We ran transition-state theory on optB88-vdW//r2SCAN+rVV10 (no better than guessing on published processes) on the initial uptake of tricarbonyl(2,3-dimethylbutadiene)ruthenium after the inhibitor butylphosphonic acid (100 Pa; a layer with a one-molecule gap in each cell wherever it stays) on bare Ru(0001) versus amorphous SiO2 with 4.1 OH per nm² (precursor at 10 Pa) (remark: r2SCAN+rVV10 missed its lab check on sticking probabilities; first steps on ideal surfaces, not a film's selectivity; one patch of a glass that a learned potential made; the slab has a lower form; this approach missed its lab check on selectivity; uptake on Ru(0001) is rough; uptake on SiO2 may be too high) and found that its log10 of the uptake rate on Ru(0001) over that on SiO2 (150 °C) is -19.6 and its log10 of the uptake rate on Ru(0001) over that on SiO2 (250 °C) is -16.2.